Computed values

PET-OMAD-S (machine-learned potential) run on barium calcium sulfide Ba2CaS3 [P-3m1], at the lattice parameters of Ba2SrS3 finished: shear modulus (Hill average) = 24.45 GPa, Young's modulus (Hill average) = 60.43 GPa, elastic constant C11 = 66.22 GPa, elastic constant C12 = 22.02 GPa, elastic constant C13 = 24.33 GPa, elastic constant C33 = 69.48 GPa
HSE06 run on Hf2S2SeTe [Pm] (remark: doubtful: it includes the strain energy of another functional's geometry) finished: formation energy = -1.30 eV per atom
OFR2 run on nickel(III) phosphate [I41md] finished: magnetic moment = 0.17 μB per atom
PBEsol run on Ni-Cu-Ga compound Ni5CuGa4 [P4/mmm], (001) in-plane biaxial strain of -2.4%, no out-of-plane cell relaxation (remark: doubtful) finished: energy relative to the unstrained cell = 16.15 meV/atom
r²SCAN run on PbHg2ZnTe4 [R3m] finished: calculated band gap = 0.49 eV
LDA run on calcium selenide Ca4Se3 [R-3m] finished: density of states within about 0.2 eV of the Fermi level = 0.190 states/eV per atom
r²SCAN run on platinum tantalum telluride PtTa2Te6 [C2/m] (remark: doubtful: it includes the strain energy of another functional's geometry) finished: formation energy = -0.40 eV per atom
PBEsol run on Mn4FePtNi4 [P4mm], +1.6% biaxial strain in the (001) plane finished: volume = 12.1 Å³ per atom
PBEsol run on Mn-Co-Ga compound MnCo4Ga3 [Pmmm], (100) in-plane biaxial strain of +2.4%, no out-of-plane cell relaxation finished: mean distance to the nearest neighbour = 2.487 Å, shortest distance from Mn to its first shell of neighbours = 2.504 Å, longest distance from Mn to its first shell of neighbours = 2.881 Å
PBEsol run on Sc-Co-Au compound Sc3CoAu2 [P4/mmm] finished: magnetic moment = 0.08 μB per atom
PET-OMat-S+D3(BJ) (machine-learned potential) run on C5H8F4N2O [C2/c], P = 1 GPa (remark: without LO-TO splitting) finished: highest zone-center phonon = 3068 cm⁻¹
revTPSS run on Nb4Ru2NiAl9 [P4mm] finished: density of states within about 0.4 eV of the Fermi level = 0.677 states/eV per atom
LAK run on SrIn2SnO6 [R-3] (remark: doubtful: it includes the strain energy of another functional's geometry) finished: formation energy = -2.20 eV per atom
PBEsol0 run on Sc2Y2GaN5 [R-3m] finished: calculated smallest direct gap = 2.734 eV, shear modulus (Hill average) = 109.3 GPa, Young's modulus (Hill average) = 278.9 GPa, elastic constant C11 = 371.5 GPa, elastic constant C12 = 146.7 GPa, elastic constant C13 = 102.2 GPa
rev-vdW-DF2 run on Hf-Zn-Bi compound Hf6ZnBi2 [P-62m] finished: calculated band gap = 0.00 eV
PBEsol run on Sr3BiO6 [R-3] (remark: doubtful: the average over energy may be far from the value at the Fermi level itself, and can even change the other way) finished: density of states within about 0.2 eV of the Fermi level = 1.139 states/eV per atom
LDA run on NpN [Fm-3m] finished: elastic constant C12 = 119.8 GPa, elastic constant C44 = 55.74 GPa, largest spin moment on one atom = 2.174 μB, Poisson's ratio (Hill average) = 0.331, longitudinal speed of sound in a polycrystal = 4.666 km/s, transverse speed of sound in a polycrystal = 2.347 km/s; vs experiment: ordered moment = 1.4 μB (for Np)
PBEsol run on calcium indium bromide CaInBr3 [R3m] finished: formation energy = -1.55 eV per atom
HSE06 run on cubic dimagnesium germanide, (111) in-plane biaxial strain of +2%, no out-of-plane cell relaxation finished: mean distance to the nearest neighbour = 2.767 Å, shortest distance from Ge to its first shell of neighbours = 2.767 Å, longest distance from Ge to its first shell of neighbours = 2.811 Å
HSE06 run on HfZrIr2Co2Tl2 [P-4m2] finished: magnetic moment = 0.29 μB per atom
r²SCAN run on MgTiPd4 [Cmmm] finished: density of states within about 0.2 eV of the Fermi level = 0.562 states/eV per atom
r²SCAN run on GeTeF6 [R-3] finished: calculated smallest direct gap = 1.655 eV
HISS run on Pd-Fe-Pt compound Pd3FePt4 [P4/mmm] finished: calculated band gap = 0.00 eV
rigid-ion Morse (force field) run on Mg4SiGeO8 [F-43m], (001) in-plane biaxial strain of +0.75% finished: volume = 10.1 Å³ per atom
r²SCAN run on Hg5ZnS2Te4 [P3m1] finished: lattice constant a = 4.447 Å, lattice constant c = 21.80 Å, density = 7.308 g/cm³, mean distance to the nearest neighbour = 2.647 Å, shortest distance from Hg to its first shell of neighbours = 2.542 Å, longest distance from Hg to its first shell of neighbours = 2.832 Å
HSE06 run on W-Fe-Ni compound WFe2Ni [P4/mmm] (remark: doubtful: it includes the strain energy of another functional's geometry) finished: formation energy = 0.49 eV per atom
BLYP run on ordered W0.25Mo0.75 [P2/m], +0.75% axial strain in the [001] direction finished: calculated band gap = 0.00 eV
HSE06 run on Pt-Ag-Ru compound PtAgRu6 [P4/mmm] finished: density of states within about 0.2 eV of the Fermi level = 0.920 states/eV per atom
PET-OMAD-S (machine-learned potential) run on CsKNa2Mg4As4 [I4mm] (remark: without LO-TO splitting) finished: highest zone-center phonon = 335 cm⁻¹
MACE-MPA-0+D3(BJ) (machine-learned potential) run on Li2PtH6 [Fm-3m] finished: volume = 8.1 Å³ per atom
r²SCAN run on sodium lithium zinc sulfide NaLiZnS2 [P3m1], (0001) in-plane biaxial strain of +0.75% finished: electron effective mass = 0.23 electron masses
r²SCAN run on Co6BSn2 [P-62m], at the lattice parameters of Co6BGe2 finished: density of states within about 0.2 eV of the Fermi level = 0.812 states/eV per atom, spin polarisation near the Fermi level = -68.09 %, largest spin moment on one atom = 1.276 μB